According to PBE0-D3(BJ)//ωB97X-D3(BJ), the TaCl⁻ + H dissociation channel of electron attachment to an isolated TaHCl molecule (remark: not checked against measurements; includes a large, rough spin-orbit shift; a ground state's spin is unsure) has a thermochemical onset at 0 K of 1.79 eV.
According to r2SCAN-D4//ωB97X-D3(BJ), the RuCl₂⁻ + H dissociation channel of electron attachment to an isolated RuHCl₂ molecule (remark: not checked against measurements) has a thermochemical onset at 0 K of -0.02 eV.
At the ωB97M-V//ωB97X-D3(BJ) level, the gas-phase dissociative electron attachment e⁻ + MoO2Cl2(OMe2) → MoOCl2(OMe2) + O⁻ (remark: not checked against measurements) shows a thermochemical onset at 0 K of 3.87 eV.
At the ωB97M-V//ωB97X-D3(BJ) level, the gas-phase dissociative ionization e⁻ + InMe(OSiMe3) → In(OSiMe3)⁺ + CH3 + 2 e⁻ (remark: not checked against measurements) shows a thermochemical onset at 0 K of 9.07 eV.